Calculated properties

r2SCAN+U run on Fe4Bi3GdO12 (Pm, No. 6) finished: formation energy per atom = -1.84 eV/atom
r2SCAN+rVV10 run on V4InTe8 (F-43m, No. 216) finished: formation energy per atom = -0.52 eV/atom
r2SCAN run on ZnLi2GeO4 (Pc, No. 7) finished: formation energy per atom = -2.04 eV/atom
r2SCAN+rVV10 run on ScAlTe3 (Ama2) finished: formation energy per atom = -0.97 eV/atom
r2SCAN run on CrLaAsO (P4/nmm, No. 129) finished: formation energy per atom = -2.03 eV/atom
r2SCAN run on ZnYPO (R-3m, No. 166) finished: formation energy per atom = -2.09 eV/atom
r2SCAN+U run on BiMn2O6P (Pnma, No. 62) finished: formation energy per atom = -2.16 eV/atom
r2SCAN run on Mo2Gd2O7 (Fd-3m, No. 227) finished: formation energy per atom = -2.85 eV/atom
r2SCAN+rVV10 run on Bi2Sr5Te2Se6 (P-3m1, No. 164) finished: formation energy per atom = -1.69 eV/atom
r2SCAN+rVV10 run on K2Cu(C2O4)2·4H2O (P2_1/c, No. 14) finished: formation energy per atom = -1.27 eV/atom
r2SCAN run on Cu2CaS2 (P-3m1, No. 164) finished: formation energy per atom = -1.10 eV/atom
r2SCAN run on ScLa3O6 (Ia-3, No. 206) finished: formation energy per atom = -3.64 eV/atom